Simulation summary

## monoclinic lanthanum vanadate
HSE06 results
formation enthalpy: -3.14 eV per atom

## Bi3InS6 (Cmc2_1), P dopant on a S site (P_S) (site 1 of 4), 1/24 substitution
r²SCAN results
calculated maximum bandgap in the neighbourhood of the Fermi energy: 1.002 eV
calculated HOMO-LUMO gap: 0.512 eV

## bismuth orthoborate (BiBO3) (P2_1/c), As dopant on a Bi site (As_Bi), 1/8 substitution
r2SCAN+D3(BJ)-ATM results
remark: doubtful: the cell isn't fully relaxed
ΔE_sub: 0.97 eV

## ordered Sn1.5Ge3.5C (Cm), Sb dopant on a Sn site (Sb_Sn) (site 1 of 3), 1/9 substitution
r²SCAN results
density of states within about 0.4 eV of the Fermi energy: 0.160 states/eV per atom

## Au3Al2 (R-3m)
r2SCAN+D4 results
atomic volume: 16.8 Å³/atom

## Ba3Cu2O6 (I4/mmm), (1 0 1) surface plane, 11.5 Å thick layer
vdW-DF-cx results
WF: 4.29 eV

## Rh5Pt2 (I4/mmm)
PET-OMat-S (machine-learned potential) results
Voigt–Reuss–Hill shear modulus: 110.6 GPa
VRH Young's modulus: 288.3 GPa
elastic constant C11: 427.8 GPa
elastic constant C12: 127.8 GPa
elastic constant C13: 182.6 GPa
elastic constant C33: 360.0 GPa

## Y4SnN2S (P-6m2), neutral vacancy on the Y sublattice (V_Y) (site 1 of 2), simulation box of 32 atoms
PBEsol results
density of states within about 0.4 eV of the Fermi energy: 0.320 states/eV per atom